| compound | system | method | remark | result |
|---|---|---|---|---|
| H-passivated Si(001)-(2×1) | reaction GeH4(g) + H* → GeH3* + H2(g) (exchange with a surface group; the molecule's Ge atom gives one of its own H atoms to the leaving group, and takes the surface's) at a surface Si atom, cell cross-section 2.36 nm² parallel to the surface | transition-state theory on ωB97M-V//r²SCAN+rVV10 | not checked against measurements | log10 of the rate of crossing the barrier in s⁻¹ (from the gas at 1 Torr, per free site, 400 °C) -10.1; log10 of the rate of crossing the barrier in s⁻¹ (from the gas at 1 Torr, per free site, 600 °C) -6.6; log10 of the rate of crossing the barrier in s⁻¹ (from the gas at 1 Torr, per free site, 800 °C) -4.3; log10 of the rate of crossing the barrier in s⁻¹ (from the gas at 1 Torr, per free site, 1000 °C) -2.8; log10 of the rate constant of crossing the barrier in s⁻¹ (from the adsorbed state, 400 °C) -2.8; log10 of the rate constant of crossing the barrier in s⁻¹ (from the adsorbed state, 600 °C) 1.0 |
| SiO$_2$(101) surface in the α-cristobalite phase with a silanol number of 4.9 OH/nm² (single silanols) | etch step (*O)SiF3 + NH3(g) → *OH + SiF3(NH2)(g) (NH3 breaking the last Si-O back bond; once the site has reacted with 2 HF), computational cell spanning 1.63 nm² in the surface plane | transition-state theory on HSE06-D3(BJ)//r²SCAN+rVV10 with a ωB97M-V cluster correction | r2SCAN+rVV10 missed its lab check on barriers; a higher saddle may lie on the way; a lower path may exist | log10 of the rate of crossing the barrier in s⁻¹ (from the gas at 1 Torr, per free site, 250 °C) -6.2; log10 of the rate of crossing the barrier in s⁻¹ (from the gas at 1 Torr, per free site, 600 °C) -3.1; log10 of the rate constant of crossing the barrier in s⁻¹ (from the adsorbed state, 25 °C) -13.2; log10 of the rate constant of crossing the barrier in s⁻¹ (from the adsorbed state, 250 °C) -1.8; log10 of the rate constant of crossing the barrier in s⁻¹ (from the adsorbed state, 600 °C) 4.3 |
| amorphous HfO$_2$ with an unpassivated surface | etch step CHF3(g) → CF2 (near the surface, with no covalent bond to it) + F (on 1 Hf) + H (on 1 O) (CHF3 breaking its C-F bond), simulation cell with a 1.19 nm² cross-section parallel to the surface | transition-state theory on r²SCAN+rVV10 | not checked against measurements; one patch of a glass that a learned potential made | log10 of the rate of crossing the barrier in s⁻¹ (from the gas at 1 Torr, per free site, 600 °C) 4.5; log10 of the rate constant of crossing the barrier in s⁻¹ (from the adsorbed state, 25 °C) 5.9; log10 of the rate constant of crossing the barrier in s⁻¹ (from the adsorbed state, 250 °C) 8.8; log10 of the rate constant of crossing the barrier in s⁻¹ (from the adsorbed state, 600 °C) 10.5 |
| H-passivated Si(001)-(2×1) | reaction AsH3(g) + H* → AsH2* + H2(g) (exchange with a surface group; the two bonds swap partners) at a surface Ge atom next to Ge, cell cross-section 2.36 nm² parallel to the surface | transition-state theory on RPBE//r²SCAN+rVV10 | not checked against measurements | log10 of the rate of crossing the barrier in s⁻¹ (from the gas at 1 Torr, per free site, 400 °C) -11.2; log10 of the rate of crossing the barrier in s⁻¹ (from the gas at 1 Torr, per free site, 600 °C) -7.8; log10 of the rate of crossing the barrier in s⁻¹ (from the gas at 1 Torr, per free site, 800 °C) -5.7; log10 of the rate of crossing the barrier in s⁻¹ (from the gas at 1 Torr, per free site, 1000 °C) -4.2 |